Calculated properties

## Mg4Mo3WN8 (Imm2), -2% biaxial strain in the (001) plane
evGW0@r2SCAN results
computed band-gap energy: 1.23 eV

## Hf3PtS4Te4 (P2/m), +2% biaxial strain in the (100) plane
LDA results
computed band-gap energy: 0.00 eV

## Al2As2In3Sb3 (R3m), -3% biaxial strain in the (0001) plane
r²SCAN results
computed band-gap energy: 0.00 eV

## GeHf2O8Sn (Cmmm), on the lattice of Hf2TiGeO8
evGW0@PBEsol results
computed band-gap energy: 4.28 eV